Computed values

## rhombohedral As3 Cd2 K1 Mg2(11-20) in R-3m, rhombohedral, 6.6 Å film
DFT (PBEsol) results
electron affinity: 3.9 eV

## tetragonal Ag1 Ti4 Zn1(110) in P4/mmm, tetragonal, 4.2 Å film
HSE06 hybrid DFT results
density of states within about 0.2 eV of the Fermi level: 0.817 states/eV per atom

## rhombohedral Rh3 Si1 Zr2 in R-3m, rhombohedral
OFR2 results
density of states within about 0.4 eV of the Fermi level: 0.702 states/eV per atom

## rhombohedral B2 O6 Pb1 Zr1 in R-3, rhombohedral, neutral B interstitial, 30-atom cell
r2SCAN meta-GGA results
theoretical widest gap near the Fermi level: 2.810 eV
theoretical gap between filled and empty levels: 0.779 eV

## Nb<sub>2</sub>CP MAX phase(11-20), 6.5 Å film
DFT (PBEsol) results
surface energy: 2.8 J/m2

## rock-salt uranium antimonide(001), 18.3 Å film
DFT (PBEsol) results
surface energy: 0.8 J/m2

## rhombohedral Bi1 Sn2 Zn1 in R3m, rhombohedral
PET-MAD-S 1.6 (machine-learned potential) results
lowest optical phonon at the zone centre (negative if imaginary): 61.12 cm⁻¹

## Zr2CSi in Pmn21, (100) surface, 6.4 Å film
r2SCAN meta-GGA results
work function: 3.2 eV

## orthorhombic Cu1 Pt2(001) in Pnma, orthorhombic, 8.1 Å film
r2SCAN+SOC results
remark: doubtful: it includes the strain energy of another functional's geometry
surface energy: 1.8 J/m2

## cubic Ir7 Nb1 in Fm-3m, cubic, Ni at the Ir position (next to 12 Ir), 1 in 28
HSE06 hybrid DFT results
substitution energy: 0.4 eV

## monoclinic Ge4 Hf2 Ti3(010) in P2<sub>1</sub>/c, monoclinic, 3.4 Å film
r2SCAN+SOC results
work function: 3.5 eV

## tetragonal Au1 Ga3 Sc4 in P4/mmm, tetragonal, neutral Au antisite on the Ga site (site 1 of 2), 32-atom cell, from the pure elements
DFT (PBEsol) results
remark: doubtful
formation energy: -0.4 eV